{"formula": "zincblende CdTe", "case": "Sn(Cd), charge state 0", "xc": "DFT-r2SCAN", "remark": "such values missed their lab check, which had only other elements", "initial-state Te 3d binding-energy shift from the perfect crystal (one atom 3.0 Å from the defect's centre) [eV]": -0.06, "initial-state Te 3d binding-energy shift from the perfect crystal (mean over 3 atoms 3.1 Å from the defect's centre) [eV]": -0.12, "initial-state Cd 3d binding-energy shift from the perfect crystal (mean over 12 atoms 4.7 Å from the defect's centre) [eV]": 0.01, "initial-state Te 3d binding-energy shift from the perfect crystal (mean over 4 atoms 5.4 Å from the defect's centre) [eV]": 0.03}